First-principles data

Gd2S3-type scandium sesquioxide
functional: DFT (r2SCAN)
centroid of the Sc-projected phonon DOS: 277 1/cm
centroid of the O-projected phonon DOS: 428 1/cm

TlCl2 (thallium chloride) (space group I41/a, #88)
functional: r2SCAN+rVV10
centroid of the Tl-projected phonon DOS: 60 1/cm
centroid of the Cl-projected phonon DOS: 142 1/cm

La3(TeO6)(BO3) (space group P63, #173)
functional: DFT (r2SCAN)
centroid of the La-projected phonon DOS: 137 1/cm
centroid of the B-projected phonon DOS: 902 1/cm
centroid of the Te-projected phonon DOS: 257 1/cm
centroid of the O-projected phonon DOS: 431 1/cm

Bi3Al5O12 (space group Ia-3d)
functional: DFT (r2SCAN)
centroid of the Bi-projected phonon DOS: 99 1/cm
centroid of the Al-projected phonon DOS: 433 1/cm
centroid of the O-projected phonon DOS: 445 1/cm

ordered MgSe0.5S0.5 (space group I-42d, #122)
functional: DFT (r2SCAN)
centroid of the Mg-projected phonon DOS: 254 1/cm
centroid of the Se-projected phonon DOS: 137 1/cm
centroid of the S-projected phonon DOS: 235 1/cm

PrCoSi (praseodymium cobalt silicide) (space group P4/nmm, #129)
functional: r2SCAN+rVV10
centroid of the Pr-projected phonon DOS: 115 1/cm
centroid of the Co-projected phonon DOS: 205 1/cm
centroid of the Si-projected phonon DOS: 310 1/cm

Bi3O4F (space group P2/c, #13)
functional: DFT (r2SCAN)
centroid of the Bi-projected phonon DOS: 109 1/cm
centroid of the O-projected phonon DOS: 374 1/cm
centroid of the F-projected phonon DOS: 160 1/cm

Tl2Cu2NpS4 (space group C2/m)
functional: DFT (r2SCAN)
centroid of the Tl-projected phonon DOS: 39 1/cm
centroid of the Cu-projected phonon DOS: 114 1/cm
centroid of the Np-projected phonon DOS: 101 1/cm
centroid of the S-projected phonon DOS: 221 1/cm